DFT results

hybrid DFT (HSE06) predicts that cubic SnNi₄Zr (F4̄3m, #216) has a near-Fermi-level density of states (DOS, window half-width ≈ 0.2 eV) of 0.746 states/eV per atom.